Compound	Symmetry	Method	Result
GaInCdTe<sub>2</sub>Se<sub>2</sub>	C2, monoclinic	r²SCAN+rVV10	nearest neighbours (Ga–Se) 2.43 Å; nearest neighbours (Ga–Te) 2.61 Å; nearest neighbours (In–Se) 2.61 Å; nearest neighbours (Cd–Se) 2.67 Å
Zr<sub>4</sub>Te<sub>5</sub>Se	C2/m, monoclinic	r²SCAN+rVV10	nearest neighbours (Zr–Se) 2.63 Å; nearest neighbours (Zr–Te) 2.88 Å
YPt2Al9	I41/amd	r2SCAN	nearest neighbours (Al–Al) 2.59 Å; nearest neighbours (Pt–Al) 2.59 Å; nearest neighbours (Y–Al) 3.29 Å
LiSbB<sub>2</sub>O<sub>6</sub>	P2<sub>1</sub>/c, monoclinic	r2SCAN	nearest neighbours (B–O) 1.37 Å; nearest neighbours (Sb–O) 1.97 Å; nearest neighbours (Li–O) 2.10 Å
Hg<sub>2</sub>CaCl<sub>6</sub>	P-1, triclinic	r²SCAN+rVV10	nearest neighbours (Hg–Cl) 2.38 Å; nearest neighbours (Ca–Cl) 2.69 Å
GaAuAg	P-6m2, hexagonal	r2SCAN	nearest neighbours (Au–Ga) 2.59 Å; nearest neighbours (Ag–Ag) 2.95 Å
Y<sub>2</sub>TmRb<sub>3</sub>Se<sub>6</sub>	C2/m, monoclinic	r²SCAN+rVV10	nearest neighbours (Tm–Se) 2.84 Å; nearest neighbours (Y–Se) 2.88 Å; nearest neighbours (Rb–Se) 3.39 Å
YGdCF<sub>2</sub>	P3m1, trigonal	r2SCAN	nearest neighbours (Y–F) 2.37 Å; nearest neighbours (Gd–F) 2.43 Å; nearest neighbours (Gd–C) 2.53 Å
Cu<sub>4</sub>LaCa	Immm, orthorhombic	r2SCAN	nearest neighbours (Cu–Cu) 2.43 Å; nearest neighbours (Ca–Cu) 3.11 Å; nearest neighbours (La–Cu) 3.12 Å
Ru<sub>5</sub>FeHf<sub>6</sub>	Immm, orthorhombic	r2SCAN	nearest neighbours (Hf–Fe) 2.76 Å; nearest neighbours (Hf–Ru) 2.77 Å
Pt<sub>2</sub>YCe	Amm2, orthorhombic	r2SCAN	nearest neighbours (Ce–Pt) 2.90 Å; nearest neighbours (Y–Pt) 2.92 Å
PtNbGe	P-62m, hexagonal	r2SCAN	nearest neighbours (Pt–Ge) 2.45 Å; nearest neighbours (Nb–Ge) 2.69 Å